RPBE run on Co in Fm-3m, Ag(Co), site fraction 1/27 finished: electronic DOS in a window of about ±0.4 eV centered on the Fermi energy = 1.080 states/eV per atom, spin polarization P close to the Fermi level = -69.23 %, net spin magnetic moment per cell = 42.39 μ_B, maximum atom-resolved spin moment = 1.704 μ_B
DFT (PBE) run on Cu3AsSe4 in I-42m, Ge(As), site fraction 1/4 finished: electronic DOS in a window of about ±0.4 eV centered on the Fermi energy = 0.434 states/eV per atom
DFT (PBE) run on FeNiB2 (iron nickel boride) in Amm2, neutral V(B) (site 2 of 2), calculated in a cell of 24 atoms finished: electronic DOS in a window of about ±0.4 eV centered on the Fermi energy = 0.477 states/eV per atom, spin polarization P close to the Fermi level = -13.91 %, net spin magnetic moment per cell = 5.655 μ_B, maximum atom-resolved spin moment = 1.466 μ_B
DFT (PBEsol) run on Ru2IrNiSi8 in P2/m finished: electronic DOS in a window of about ±0.4 eV centered on the Fermi energy = 0.422 states/eV per atom
AM05 run on TaTiCN in P4/mmm finished: electronic DOS in a window of about ±0.4 eV centered on the Fermi energy = 0.354 states/eV per atom
DFT (PBEsol) run on Au-Cu-Sn compound AuCu2Sn3 in Cm, Pb(Sn) (site 6 of 6), 16.7% Pb doping finished: electronic DOS in a window of about ±0.4 eV centered on the Fermi energy = 0.377 states/eV per atom
DFT (PBEsol) run on TiVO4 (titanium vanadium oxide) in P-421m finished: electronic DOS in a window of about ±0.4 eV centered on the Fermi energy = 0.393 states/eV per atom, spin polarization P close to the Fermi level = 80.71 %, arithmetic mean of the Voigt and Reuss shear moduli = 103.9 GPa, isotropic Young's modulus in the Voigt–Reuss–Hill (VRH) scheme = 271.6 GPa, C11 = 296.8 GPa, C12 = 213.2 GPa
r²SCAN+D3(BJ) run on MoVSeTe3 in P3m1 (remark: doubtful: the average over energy may be far from the value at the Fermi level itself, and can even change the other way) finished: electronic DOS in a window of about ±0.4 eV centered on the Fermi energy = 0.292 states/eV per atom
WC run on CsCl-type CaTl finished: electronic DOS in a window of about ±0.4 eV centered on the Fermi energy = 0.506 states/eV per atom
vdW-DF-cx run on L12 LuPd3 (remark: doubtful) finished: electronic DOS in a window of about ±0.4 eV centered on the Fermi energy = 0.484 states/eV per atom
r2SCAN meta-GGA run on Cs2KAgF6 in Fm-3m, Ba substituting for K, 1 in 4 (remark: doubtful: the average over energy may be far from the value at the Fermi level itself, and can even change the other way) finished: electronic DOS in a window of about ±0.4 eV centered on the Fermi energy = 0.518 states/eV per atom
r2SCAN meta-GGA run on CaCuP (calcium copper phosphide) in P63/mmc, Si(P), site fraction 1/8 (remark: doubtful) finished: electronic DOS in a window of about ±0.4 eV centered on the Fermi energy = 0.117 states/eV per atom
r2SCAN meta-GGA run on Ti3SeS2 in Cm, Zr(Ti) (next to 3 S and 3 Se), site fraction 1/18 finished: electronic DOS in a window of about ±0.4 eV centered on the Fermi energy = 0.260 states/eV per atom
DFT (PBEsol) run on CoNiSi4 (cobalt nickel silicide) in R-3m, Au(Ni), site fraction 1/4 finished: electronic DOS in a window of about ±0.4 eV centered on the Fermi energy = 0.193 states/eV per atom
r2SCAN meta-GGA run on TaNb2N3 (tantalum niobium nitride) in P-6m2 finished: electronic DOS in a window of about ±0.4 eV centered on the Fermi energy = 0.082 states/eV per atom
r2SCAN meta-GGA run on BaSrNb2O6 (barium strontium niobium oxide) in I4/mmm, In(Nb), site fraction 1/6 finished: electronic DOS in a window of about ±0.4 eV centered on the Fermi energy = 0.192 states/eV per atom
DFT (PBE) run on InBTeF4 in F-43m, neutral Te-on-In antisite, 28-atom cell (remark: doubtful: the average over energy may be far from the value at the Fermi level itself, and can even change the other way) finished: electronic DOS in a window of about ±0.4 eV centered on the Fermi energy = 0.203 states/eV per atom
DFT (PBEsol) run on V5S4 in I4/m finished: electronic DOS in a window of about ±0.4 eV centered on the Fermi energy = 0.613 states/eV per atom
DFT (PBEsol) run on ZrSnSe4 (zirconium tin selenide), 2D form finished: electronic DOS in a window of about ±0.4 eV centered on the Fermi energy = 0.229 states/eV per atom
LAK run on LiCu2P2 (lithium copper phosphide) in I4/mmm, S(P), 10% S doping finished: electronic DOS in a window of about ±0.4 eV centered on the Fermi energy = 0.193 states/eV per atom
r2SCAN meta-GGA run on Ta2NbN3 in P-62c, neutral O interstitial, 36-atom cell finished: electronic DOS in a window of about ±0.4 eV centered on the Fermi energy = 0.093 states/eV per atom
DFT-LDA run on HfSeTe, 2D form finished: electronic DOS in a window of about ±0.4 eV centered on the Fermi energy = 0.222 states/eV per atom
DFT (PBEsol) run on GeSiCSn in R3m, Sb substituting for Sn, 1 in 7 finished: electronic DOS in a window of about ±0.4 eV centered on the Fermi energy = 0.147 states/eV per atom
DFT (PBEsol) run on Ti2CoNi3Si6 (titanium cobalt nickel silicide) in Amm2 (remark: doubtful: the average over energy may be far from the value at the Fermi level itself, and can even change the other way) finished: electronic DOS in a window of about ±0.4 eV centered on the Fermi energy = 0.335 states/eV per atom